DFT results

Compound, System, Method, Remark, Result
reaction MoCp(CO)2(NO)(g) + 3 HCOOH(g) → Mo(s) + HCN(g) + 9 CO(g) + 5 H2(g), -, ωB97M(2) with measured sublimation enthalpies, the same calculation in ωB97M-V missed its lab check, reaction enthalpy at 298 K 5.54 eV
"amorphous mixed oxide of indium, gallium and zinc in the atomic proportions 2:1:1", "In atom (with a share of the trapped electrons; neighbours O at 2.18, 2.20, 2.22 and 2.23 Å; nearest metal In at 3.09 Å; 2.04 Å from the defect) at an O vacancy (charge 0; the missing O was bonded to 3 In and 1 Zn; nearest metals In at 1.8 Å, In at 2.0 Å, Zn at 2.1 Å, In at 2.6 Å and Ga at 3.3 Å)", HSE06 on r2SCAN geometries, "such values missed their lab check, which had only other elements; a learned potential made the glass", ¹¹⁵In quadrupolar coupling constant C_Q 148 MHz; electric-field-gradient (EFG) asymmetry η 0.80
amorphous In-Ga-Zn oxide (In:Ga:Zn = 1:3:2), "H atom (neighbours Ga at 1.62 Å (which has 3 O); nearest O at 2.58 and 2.60 Å) at an O vacancy holding one H (charge 0; as H on metal; the missing O was bonded to 1 In and 3 Ga; nearest metals Ga at 1.7 Å, In at 2.2 Å, Ga at 2.3 Å, Ga at 2.4 Å and Ga at 3.0 Å)", LAK on r2SCAN geometries, not checked against measurements; a learned potential made the glass; this form is never the stable one in HSE06, ¹H isotropic hyperfine parameter a 82 MHz; smallest-magnitude principal value of the ¹H hyperfine tensor 76.0 MHz; principal hyperfine parameter A_ii of ¹H (second largest in magnitude) 77.0 MHz; ¹H HFCC (largest-magnitude principal component) 93.0 MHz
amorphous HfO2 with 6.7×10¹⁴ OH/cm², "inhibitor layer of pyrrole (bound by pyrrole + OH* → C4H4N* + H2O), 1.19 nm² cell", optB88-vdW//r2SCAN+rVV10, r2SCAN+rVV10 missed its lab check on layers' densities and losses; one patch of a glass that a learned potential made; the full layer is unfavourable at 200 °C and 100 Pa, reaction energy per added molecule from 2.5 to 3.3 per nm² 0.31 eV; reaction energy per added molecule from 3.3 to 4.2 per nm² 1.08 eV
amorphous In-Ga mixed oxide with a molar In-to-Ga ratio of 3:1, "O atom (bonded to 2 In and 1 Ga at 1.82 to 2.18 Å), defect-free, quenched sample 3", LAK on r2SCAN geometries, such values missed their lab check; a learned potential made the glass, ¹⁷O QCC (C_Q) 3.84 MHz
"(Ba, Mo)-codoped t-HfO2 (P42/nmc) with dopants on 6.25% and 6.25% of cation sites, respectively", "stress-free, one quasi-random Hf28Ba2Mo2O64 cell", HSE, "not checked against measurements; the tetragonal cell is distorted, and is tetragonal only on average", calculated E_gap (counting any defect levels) 3.72 eV
the gas-phase dissociative ionization e⁻ + HfFCl → HfCl + F⁺ + 2 e⁻, -, PBE0-D3(BJ)//ωB97X-D3(BJ), not checked against measurements, 0 K thermochemical threshold energy 24.18 eV
formation of cyclo[C(CC)CHCH(O)CHCH]* and H* from cyclo[C(CCH)CHCH(O)CHCH]* on the Ru(10-11) facet, -, rev-vdW-DF2, this method missed its lab check, activation energy (E_a) relative to the adsorbed reactant state 0.71 eV
bare Pd(111) surface, "O atom (in ClMoO2; bonded to Mo, and to Pd of the surface) of the adsorbed product of the step MoO2Cl2 → MoO2Cl* + Cl*, coverage 0.95 per nm²", r2SCAN+rVV10, the product may have lower forms, oxygen–molybdenum bond length 1.73 angstrom; O–Pd(surf) bond length 2.28 angstrom; vertical position with respect to the top non-H surface atom prior to adsorption 2.3 angstrom
ZnEt2 adsorbed on bare GaAs(110), "coverage 0.74 per nm², intact", rev-vdW-DF2//r2SCAN+rVV10, "the same calculation in r2SCAN+rVV10 missed its lab check; at best metastable, as a reacted form is lower in r2SCAN+rVV10", adsorption energy E_ads (negative = exothermic) -0.71 eV
gaseous Cr(CO)3, name: tricarbonylchromium, binary-encounter-Bethe (BEB) theory on Hartree-Fock orbitals with an ωB97M-V threshold, not checked against measurements; Hartree-Fock's electronic state may differ from DFT's; a ground state's spin is unsure, "σ_ion (total, electron impact, 8 eV) 0.286 Å²; σ_ion (total, electron impact, 10 eV) 0.761 Å²; σ_ion (total, electron impact, 12 eV) 1.16 Å²; σ_ion (total, electron impact, 15 eV) 1.78 Å²; σ_ion (total, electron impact, 20 eV) 3.32 Å²; σ_ion (total, electron impact, 30 eV) 6.66 Å²"
clean copper (111) surface, "ordered monolayer of the thiol C11H24S (R-SH → RS* + ½ H2, R = undecyl), 3.64 molecules per nm², 1 per cell", r2SCAN+rVV10 on rev-vdW-DF2 geometries, not checked against measurements, bare-surface work function Φ_0 4.95 eV
interstitial C at the coincidence interface of Al-terminated θ-CuAl2(001) with O-terminated α-quartz SiO2(0001), "one solute atom per 1.08 nm², matched at 3:5 surface cells, rotated by 15°, SiO2 strained by 3.5% and -0.4%", GGA-PBEsol, "the same calculation in r2SCAN missed its lab check; an idealized interface, with no sites tried inside the SiO2; the partner has distorted; the conductor would break within itself first; the fracture surfaces are metastable; the bare oxygen-rich face may have a lower form", "Rice-Wang change in work of separation per solute atom, solute on the CuAl2 fracture surface (negative if embrittling) 0.71 eV"
Ti_4 cluster on an h-BN monolayer, "lowest form found, unreacted with the surface", rev-vdW-DF2, the same calculation in r2SCAN+rVV10 missed its lab check, "average adatom–adatom binding energy per atom of the cluster, isolated-adatom reference (positive = attractive) 2.11 eV; reaction energy for cluster(N) → cluster(N−1) + isolated adatom, all adsorbed 2.62 eV; excess energy per atom relative to the bulk metal 2.35 eV; mean adsorption energy per atom relative to free atoms (positive = exothermic) 3.03 eV; dissociation energy into adsorbed 2-atom and 2-atom clusters 3.71 eV"
Sn on Ga's site near the interface of amorphous SiO2 on amorphous InGaZnO4, 0.2 Å into the amorphous InGaZnO4 from interface 1, HSE, one site in one model; shallow levels aren't counted, charge state stable throughout the band gap of amorphous InGaZnO4 1 e
pristine (010) facet of Pnma NiSi (smallest lattice constant b), "Br atom (in Br3Si; bonded to Si; one of 2 alike) of reacted SiBr4 (split into Br3Si (on Ni and Si) and Br (on Si)), coverage 0.89 per nm²", r2SCAN+rVV10, "the thin slab distorts; the surface is metastable, as it has a lower form; other products may be lower", bromine–silicon bond length 2.21 angstrom; vertical position with respect to the top non-H surface atom prior to adsorption 3.8 angstrom